First-principles data

(103) tetragonal Cu$_2$MgSiSe$_4$ surface (I$\bar{4}$2m), top layer Cu, then Se, from the bulk band edges; DFT-HSE06; electron affinity χ 3.8 eV
(10$\bar{1}$1) rhombohedral Gd$_5$Fe$_2$B$_6$ surface (R$\bar{3}$m), top layer half a plane of B, then Gd, Gd, 2 B and Fe; DFT-r2SCAN; tensile surface stress τ averaged over in-plane directions 1.9 N/m
(001) orthorhombic Sr$_2$BN$_2$F surface (Pnma), top layer Sr, then N; DFT-r2SCAN; E$_{surf}$ 0.9 J/m^2
(10$\bar{1}$1) hexagonal Sc$_5$Ge$_3$ surface (P6$_3$/mcm), top layer half a plane of Sc, then Ge, Sc, ScGe, Sc, Ge, 2 Sc and Ge; DFT-r2SCAN; outward displacement of the outermost Sc atoms relative to the slab centre -0.30 Å
anatase TiO2 (I41/amd), N on O's site next to Y on Ti's site; DFT-HSE06 (remark: N_O–Y_Ti(+4) has rearranged away from the named sites; N_O–Y_Ti(+4) may not be converged; the host may rearrange around N_O–Y_Ti(+4)); pairing energy for E$_F$ = E$_v$ + E$_g$/2 (positive if bound) 0.36 eV
(01$\bar{1}$1) hexagonal Ge$_2$Sb$_2$Te$_5$ surface, top layer half a plane of Te, then Te and Sb; r2SCAN+rVV10; tensile surface stress τ averaged over in-plane directions 0.6 N/m
(100) monoclinic NbO$_2$ surface (C2/m), top layer O, then Nb; DFT-r2SCAN; outward displacement of the outermost O atoms relative to the slab centre -0.19 Å
orthorhombic Lu$_3$B$_5$O$_{12}$ (Pmna), Be substitutional on B, 8i site at (0.2, 0.47, 0.85), under the growth conditions most favorable for the defect; r2SCAN with HSE06 band edges (remark: further charges may be stable); formation energy with the Fermi level at midgap -0.72 eV
(110) monoclinic VSbO$_5$ surface (C2/c), top layer O (out of VO), then V (out of VO) and O; DFT-r2SCAN; outward displacement of the outermost O atoms relative to the slab centre 0.04 Å
(210) cubic GaAl$_3$N$_4$ surface (P$\bar{4}$3m), top layer Ga (out of GaAl), then half a plane of N, half a plane of Al and 2 N and, on the other side, top layer half a plane of Al, then half a plane of N, Al (out of GaAl) and 2 N; DFT-r2SCAN; surface energy averaged over both terminations 3.31 J/m^2; position of filled surface states above the valence band edge 0.84 eV; energy separation of unfilled surface states below the conduction-band bottom 2.01 eV; average isotropic surface stress (positive = tensile) -1.2 N/m
Mg2ZnTe3 (Cc), (101) surface, ending in Mg2ZnTe3 over Mg2ZnTe3, from the bulk band edges; r2SCAN+rVV10; ionisation energy 5.9 eV
hexagonal Sr$_3$GaN$_3$ (P6$_3$/m), Gd substitutional on Sr; r2SCAN with HSE06 band edges (remark: 4f levels left out); (+1/0) donor level above the valence band 1.41 eV; donor ionization energy (+1/0) 0.02 eV
tetragonal NbPd$_9$Cu$_2$ (P4/mmm); DFT-r2SCAN; closest Pd–Cu contact distance 2.68 Å; minimum Pd–Pd interatomic distance 2.73 Å; closest Nb–Pd contact distance 2.74 Å
monoclinic Mg$_6$Se$_5$S (C2/m), S vacancy; r2SCAN with HSE06 band edges (remark: further charges may be stable); ZPL for capture of a valence-band hole (initial charge state +1) 2.10 eV; relaxation energy for hole capture in charge state +1 0.81 eV; average phonon energy ⟨ħω⟩ for hole trapping at a defect of charge +1 30 meV; HR factor S, lower limit (h⁺ capture, charge state +1) 27.4; ΔE$_b$ (classical, nonradiative hole capture, q = +1) 0.52 eV; PL peak position for radiative hole capture by the +1 charge state 1.29 eV
HfSiO4 (I41/amd), F on O's site next to Y on Hf's site; DFT-HSE06; spin magnetic moment in the +1 charge state 1 Bohr magnetons; spin magnetic moment in the 0 charge state 0 Bohr magnetons
hexagonal Yb$_5$Pb$_3$ (P6$_3$/mcm), dilute S solute; DFT-r2SCAN (remark: it replaces Pb); solution energy E$_{sol}$ at solute saturation 1.48 eV; solute misfit volume -15.0 Å³ per solute atom
(010) monoclinic La$_8$CoRuRh$_2$ surface (P2/m), top layer half a plane of La$_2$Rh, then La$_2$Ru; DFT-r2SCAN; WF 2.6 eV
c-BN, O-H pair (O$_{N}$–H$_{i}$); DFT-HSE06; (+2/0) transition level above the valence band 2.47 eV; (+2/0) transition level below the conduction band 3.33 eV
monoclinic Mg$_5$CdS$_6$ (C2/m), Mg vacancy, Wyckoff site 4g, x = 0, y = 0.33, z = 0, growth conditions minimizing the defect's E$_{form}$; r2SCAN with HSE06 band edges (remark: further charges may be stable); energy of formation for net charge +4 with the electron chemical potential at the VBM 0.57 eV; energy of formation for net charge +2 with the electron chemical potential at the VBM 0.79 eV; energy of formation for net charge 0 with the electron chemical potential at the VBM 2.39 eV; energy of formation for net charge -2 with the electron chemical potential at the VBM 3.39 eV
sinoite (Si$_2$ON$_2$), In substitutional on Si; DFT-HSE06 (remark: further charges may be stable); 0–0 transition energy for electron capture starting from charge state 0 5.77 eV; relaxation energy for electron capture in charge state 0 1.11 eV; ⟨ħω⟩ (e⁻ capture, initial q = 0) 89 meV; Huang–Rhys factor S (lower bound, electron capture, q = 0) 12.6; classical electron capture barrier ΔE$_b$ (initial charge 0) 4.86 eV; peak emission energy E$_{em}$ for electron capture at charge 0 (if radiative) 4.65 eV
monoclinic HfO2 (P21/c), F on O's site next to interstitial N; DFT-r2SCAN (remark: F_O–N_i(-2) can rearrange into a lower defect; F_O–N_i can rearrange into a lower defect); metastable (-1/-2) double acceptor level above the valence band 1.95 eV
trigonal Ba$_3$P$_6$O$_6$N$_8$ (P$\bar{3}$), C substitutional on N, crystallographic site 2d, x/a = 1/3, y/b = 2/3, z/c = 0.57; r2SCAN with HSE06 band edges (remark: further charges may be stable); acceptor ionization energy (0/-1) 1.42 eV; (0/-1) acceptor level below the conduction band 4.61 eV
tetragonal Sr$_6$Cu$_3$N$_5$ (P4$_2$mc); DFT-r2SCAN; closest Cu–N contact distance 1.83 Å; closest Sr–N contact distance 2.50 Å
rhombohedral Sr$_4$Se$_3$S (R$\bar{3}$m), N substitutional on S; r2SCAN+rVV10 with HSE06 band edges; number of singly occupied orbitals in the +2 charge state 1; number of singly occupied orbitals in the +1 charge state 0.00; number of singly occupied orbitals in the 0 charge state 1; number of singly occupied orbitals in the -1 charge state 0.00